Computed values

Calculations on a loss peak (mostly the Si-O stretch of O bonded to two Si) in the infrared difference spectrum (after less before, reacting groups only, field normal to the surface, 20 cm-1 line width) of the step O-SiH3* + H2O → O-SiH2(OH)* + H2 (earlier: SiH3(NiPr2) binds at O-H and loses NiPr2 as HNiPr2) on (101) surface of α-cristobalite SiO2 with 4.9 Q³ silanols/nm² (computational cell 1.6 nm² in area) with r2SCAN+rVV10 (remark: not checked against measurements; the product may have lower forms) yield an integrated IR intensity of a single line as high as the loss peak, per cell of 180 km/mol.

With r2SCAN+rVV10, we obtain for a loss peak (mostly the antisymmetric deformation of CH3 bonded to Si) in the infrared difference spectrum (after less before, reacting groups only, field normal to the surface, 20 cm-1 line width) of the step SiH2CH3* → SiH* + CH4(g) (at two bonded surface atoms (Si-SiH2CH3 and Si-H)) on otherwise H-covered Si(110) (1.3 nm² cell) (remark: not checked against measurements; this method's intensities are noisy on Si and Ge, and weak ones by twofold or more; the product may have lower forms) an integrated IR intensity of a single line as high as the loss peak, per cell of 3.5 km/mol.

With r2SCAN+rVV10, we obtain for a loss peak (mostly the bend of NH bonded to two Si) in the infrared difference spectrum (after less before, reacting groups only, field normal to the surface, 20 cm-1 line width) of the step N-H* + Si(nPr)Cl3 → N-Si(nPr)Cl2* + HCl on β-Si3N4(0001) with surface densities of 6.0 nm⁻² for NH2 and 6.0 nm⁻² for NH (computational cell 1.5 nm² in area) (remark: not checked against measurements; the product may have lower forms) an integrated IR intensity of a single line as high as the loss peak, per cell of 18 km/mol.